Simulation summary

1. O3SnZn (C2/m, No. 12), at 3 GPa: DFT (PBE) (remark: doubtful: the differences between the cells may be largely numerical noise or rounding) mean electron mass 0.17 m_e
2. Al3AsGa3P5 (P1, No. 1), at 0.5 GPa: DFT (PBE) (remark: doubtful) mean electron mass 0.47 m_e
3. AlO6TaTi (P42nm, No. 102): LAK mean electron mass 1.52 m_e
4. cubic Cs3Sb (Fm-3m): DFT (PBEsol) mean electron mass 0.16 m_e
5. CaO6Sn2Sr (P4/mmm, No. 123): DFT-LDA mean electron mass 0.20 m_e
6. Cs3NbO8 (I-42m): WC mean electron mass 1.89 m_e
7. Au3S2TaTe2 (Cmm2, No. 35): DFT (PBEsol) mean electron mass 0.24 m_e
8. GeN8Si5 (Cc, No. 9): r2SCAN meta-GGA mean electron mass 0.50 m_e
9. Cd6SSe2Te3 (P3m1, No. 156): r2SCAN meta-GGA mean electron mass 0.09 m_e
10. InN7Sc4Y2 (Cm, No. 8), -2.25% uniaxial strain along [100]: mBJ mean electron mass 0.42 m_e
11. O5SnW (Cc, No. 9): r2SCAN meta-GGA (remark: doubtful) mean electron mass 1.41 m_e
12. Sn3N4 (I-43d): PW91 (remark: doubtful: the gap is so narrow that the bands may be inverted) mean electron mass 0.13 m_e
13. AlCl4Cu (P2/m, No. 10), +2.4% uniaxial strain along [100]: DFT-LDA mean electron mass 0.44 m_e
14. MgO4Zn3 (Cm, No. 8), +4.5% biaxial strain in the (001) plane: PW91 mean electron mass 0.19 m_e
15. BiO4Sb (I41/a, No. 88): DFT (PBE) mean electron mass 0.75 m_e
16. AlO3Y (R-3c, No. 167): DFT (PBE) mean electron mass 1.07 m_e